Computed values

compound  symmetry  functional  result
trigonal Cs3BaPb2F9 (cesium barium lead fluoride)  P-3m1, #164  r²SCAN  in-plane (ab) hole effective mass 0.76 m0; mh* (∥ c) 1.1 m0
orthorhombic BaCo2Ge2 (barium cobalt germanide)  Fddd, #70  r²SCAN  Ba 5d projected DOS at the Fermi level (states/eV per Ba atom) 0.29; Co 3d projected DOS at the Fermi level (states/eV per Co atom) 0.66; Ge 4s projected DOS at the Fermi level (states/eV per Ge atom) 0.034; Ge 4p projected DOS at the Fermi level (states/eV per Ge atom) 0.23